First-principles data

When Hg<sub>B</sub> (site 3 of 3) in orthorhombic BeB<sub>2</sub>C<sub>2</sub> (Pmmn, orthorhombic) (1 in every 16 substituted) is calculated with MACE-MPA-0 (machine-learned potential), the substitution energy E<sub>sub</sub> is 6.19 eV.
We ran r²SCAN on Cl substituting for S in Y6PtTe3S2 (C2/m) (1 in 8) and found that its substitution energy E<sub>sub</sub> is 1.41 eV.
We ran rVV10 on Ga<sub>Sn</sub> (next to 3 S) in rhombohedral Sn<sub>2</sub>SSe (R3m, rhombohedral) (1 in every 14 substituted) and found that its substitution energy E<sub>sub</sub> is 0.24 eV.
We ran r²SCAN on Bi<sub>Sn</sub> in hexagonal Ba<sub>5</sub>Al<sub>5</sub>Sn (P-6m2, hexagonal) (1 in every 4 substituted) and found that its substitution energy E<sub>sub</sub> is -0.90 eV.
When I<sub>Te</sub> (site 3 of 4) in trigonal NbMo<sub>2</sub>Se<sub>2</sub>Te<sub>4</sub> (P3m1, trigonal) (1 in every 16 substituted) is calculated with mBEEF (remark: doubtful: it includes the strain energy of another functional's geometry), the substitution energy E<sub>sub</sub> is 0.91 eV.
We ran GGA-PBEsol on Pt<sub>Au</sub> (10-fold site) in rhombohedral Au<sub>2</sub>CuSn (R3m, rhombohedral) (1 in every 16 substituted) and found that its substitution energy E<sub>sub</sub> is -0.43 eV.
We ran rVV10 on In<sub>Bi</sub> in rhombohedral Pt<sub>2</sub>BiSe<sub>3</sub> (R-3m, rhombohedral) (1 in every 4 substituted) and found that its substitution energy E<sub>sub</sub> is -0.60 eV.
We ran r²SCAN on Hf<sub>Zr</sub> in monoclinic ZrTi<sub>2</sub>InB (P2/m, monoclinic) (1 in every 6 substituted) and found that its substitution energy E<sub>sub</sub> is 0.05 eV.
We ran GGA-PBEsol on Sn<sub>Nb</sub> (next to 9 Nb and 5 Ta) in monoclinic Ta<sub>2</sub>Nb<sub>5</sub> (C2/m, monoclinic) (1 in every 20 substituted) (remark: doubtful) and found that its substitution energy E<sub>sub</sub> is -0.50 eV.
We ran PET-OMat-S+D3(BJ) (machine-learned potential) on Ag<sub>Zn</sub> (site 1 of 2) in rhombohedral Zn<sub>2</sub>In<sub>2</sub>S<sub>5</sub> (R3m, rhombohedral) (1 in every 8 substituted) and found that its substitution energy E<sub>sub</sub> is 1.18 eV.
When N<sub>S</sub> (site 2 of 3) in trigonal SnPtS<sub>3</sub>Te (P3m1, trigonal) (1 in every 12 substituted) is calculated with vdW-DF-C09 (remark: doubtful: it includes the strain energy of another functional's geometry), the substitution energy E<sub>sub</sub> is 3.04 eV.
When Cd<sub>Ga</sub> (site 1 of 5) in orthorhombic InGa<sub>5</sub>P<sub>2</sub>As<sub>4</sub> (Pmm2, orthorhombic) (1 in every 10 substituted) is calculated with GGA-PBEsol, the substitution energy E<sub>sub</sub> is 1.20 eV.
When the Ga_Zn defect (4-fold site) in Zn4KP3 (#166) (1 in every 16 substituted) is calculated with r²SCAN, the substitution energy E<sub>sub</sub> is 0.66 eV.
When Ge<sub>Ga</sub> (site 1 of 3) in orthorhombic Y<sub>2</sub>AuZn<sub>3</sub>Ga<sub>4</sub> (C222, orthorhombic) (1 in every 12 substituted) is calculated with GGA-PBEsol, the substitution energy E<sub>sub</sub> is 0.30 eV.
When Au substituting for Pt in K3PtH5 (P4/mbm) (1 in 4) is calculated with AM05 (remark: doubtful: it includes the strain energy of another functional's geometry), the substitution energy E<sub>sub</sub> is 2.31 eV.
When Ga<sub>In</sub> in cubic Pt<sub>7</sub>In (Fm-3m, cubic) (1 in every 8 substituted) is calculated with GGA-PBEsol, the substitution energy E<sub>sub</sub> is -0.34 eV.